DFT results

Task: estimate the PBE+D3(BJ) result for ordered CdS₀.₅Se₀.₅ (R3m).
Answer: K0 54 GPa

Q: What does PBE give for ScInN2 (P4/nmm)?
A: The K0 is 177 GPa.

Q: What does GFN1-xTB (tight binding) give for ordered MoS₁.₇₅Se₀.₂₅ (P3m1) (remark: doubtful: it relaxed to a cell whose proportions differ from the given one's by over 8%)?
A: The K0 is 52 GPa.

Task: estimate the SevenNet-l3i5 (machine-learned potential) result for GeHfO₄ (F4̄3m).
Answer: K0 90 GPa
Measurements on GeHfO4 (I41/a) find a bulk modulus of 242 GPa.